Simulation summary

compound; space group; functional; theoretical density [g/cm³]; formation energy with respect to competing phases [meV/atom]
FeSnSe2O6; P-1; r2SCAN+U+rVV10; 5.05; 84